Simulation summary

| Formula | Space group | System | Functional | Remark | Result |
|---|---|---|---|---|---|
| zinc-blende InP | F-43m | Sr on In's site, in the growth that favours it most, with chemical potentials relative to the elements of -2.46 eV for Sr and -0.47 eV for In | r2SCAN+rVV10 with HSE06 band edges + a polaron self-interaction correction | not checked against measurements | defect formation energy of the 0 charge state for EF at the valence band edge 2.55 eV |
| wurtzite polymorph of Al0.67Sc0.33N with P substituting for 8.33 of every 100 anions | - | zero stress, one Al32Sc16P4N44 special quasirandom structure (SQS) | r2SCAN+rVV10 | - | mean Bader charge on Al atoms 2.48 e; mean Bader charge on Sc atoms 1.87 e; mean Bader charge on N atoms -2.29 e; mean Bader charge on P atoms -2.06 e |
| GaAs | F-43m, no. 216 | C substituting for As at the As core of a 90° Shockley partial, Burgers vector 1/6⟨112⟩, line along ⟨110⟩, glide plane (111), core structure: glide set, with the double-period reconstruction, one defect per 16.0 Å of line | dielectric-dependent r2SCAN hybrid on r2SCAN geometries | the same calculation in r2SCAN missed its lab check in Si; includes the potential of a charged line, which depends on the cell | defect–dislocation interaction energy at defect charge q = -1, with attraction counted as positive 0.87 eV |
| gaseous Mo(NtBu)2(NH2) | - | name: amidobis(tert-butylimido)molybdenum | ωB97M-V//ωB97X-D3(BJ) | - | Mo 4d component of the MO emptied upon vertical ionization 59 %; Mo 5s component of the MO emptied upon vertical ionization 21 %; N 2p component of the MO emptied upon vertical ionization 14 %; ionized-orbital character not attributable to occupied free-atom shells (vertical ionization) 4 %; r.m.s. radius of the orbital that loses an electron on vertical ionisation 1.5 Å |